First-principles data

Calculations on gold in an interstitial position in beta-silicon nitride (P6₃/m, hexagonal) (spin-polarized, total moment 0 μB at charge state +1 and 1 μB at charge state 0) with HISS (remark: such barriers missed their lab check, and real ones can be far lower) yield a ΔE_b for electron capture, q = +1 (classical, from potential energy curves along the configuration coordinate) of 0.67 eV, an electron capture barrier from Marcus theory (initial charge state +1) of 0.69 eV and a non-radiative hole-capture barrier by Marcus theory, starting from charge state 0 of 2.14 eV.